crystal & space group & system & method & remark & result \\
\hline
TaNb2P3 & Amm2 & - & PET-OMat-S (machine-learned potential) & - & G$_{VRH}$ 120.5 GPa; VRH-averaged elastic modulus E 298.7 GPa \\
Fe$_{3}$Co$_{2}$Pt & Cmmm & - & MACE-MPA-0 (machine-learned potential) & doubtful: it relaxed to a cell whose proportions differ from the given one's by over 8% & G$_{VRH}$ 58.02 GPa; VRH-averaged elastic modulus E 159.7 GPa; VRH Poisson's ratio 0.376; polycrystalline longitudinal sound velocity 5.265 km s⁻¹; polycrystalline transverse sound velocity 2.347 km s⁻¹; Debye temperature (elastic) 338.6 K \\
Ta$_{2}$Nb$_{4}$C$_{3}$ & C2/m & ordered C2/m structure with 50% unlike-atom pairs & LDA & - & V/N 13.5 Å3/atom \\
SnGe7 & Cm & -2% biaxial strain in the (001) plane & PBEsol & - & longest Sn–neighbour distance in the first coordination sphere 2.600 Å; strain perpendicular to the (001) plane 1.407 % \\